[PET-OMat-S (machine-learned potential)] Pb4 Se5 Zn1 (I4/mmm) (remark: without LO-TO splitting): highest zone-center phonon frequency = 203 cm⁻¹
[r2SCAN meta-GGA] trigonal K1.5Na0.5SeO4, +3% uniaxial strain along [1-100]: mean electron effective mass = 0.56 electron masses
[PET-MAD-S 1.6 (machine-learned potential)] Pt2 Si3 (P63/mmc), +1.6% biaxial strain in the (0001) plane: volume = 16 Å³ per atom
[DFT (PBE)] MgZnO2 (Pmn21), +1.6% biaxial strain in the (001) plane, other dimensions held: static dielectric constant = 8